Calculated properties

When the Co_{i} defect in diamond-cubic Ge (1 × 10^20 defects per cm^3, each with charge +1 and 2 unpaired electrons, no phonon scattering by free carriers) is calculated with HSE06 (partly with r2SCAN force constants) + T-matrix and Boltzmann transport (remark: the same calculation in r2SCAN missed its lab check on dopants that give free carriers; leaves out scattering by the defect's spin or reorientation), the LTC at 300 K with the defect modelled as massless and altering only the interatomic force constants is 58.7 W/mK.
We ran harmonic transition-state theory on rev-vdW-DF2 on the SiH2I2* → SiH2I* + I* step on Ni-terminated δ-Ni2Si (100) (indexed with b < a < c) bearing a precoverage of 22.9 Ni per square nanometre (lateral cell area: 1.05 nm²) (remark: this method missed its lab check on clean surfaces' barriers; an adsorbed state may be short-lived; the saddle is mainly another motion than the bond's breaking; further bonds break past the saddle) and found that its log10 kb (s⁻¹ per site, unit coverages) at 300 °C is -9.5.
We ran HSE06 ΔSCF on r2SCAN+rVV10 geometries on a Mo atom (bonded to 5 Cl, and to O of the surface) of intact adsorbed MoCl5 on amorphous SiO2 with 4.1 OH per nm² (coverage 0.69 per nm²) (remark: not checked against measurements; one small patch, and a learned potential made the glass; the surface is metastable, as it has a lower form; about the mean of a spin-split line; less sure for a transition metal in a compound) and found that its Mo 3d5/2 chemical shift relative to Mo bonded to 6 C in gas-phase hexacarbonylmolybdenum(0) is 4.41 eV.
We ran CCSD(T)//ωB97X-D3(BJ) on the gas-phase protolysis TiCpCl2F + HF → TiCpClF2 + HCl (remark: the same calculation in ωB97M-V missed its lab check on activation energies; its basis overbinds saddles with such heavy atoms, so the barrier is probably too low) and found that its enthalpy of the singlet transition state relative to the separated reactants at 298 K is 31.9 kJ mol⁻¹.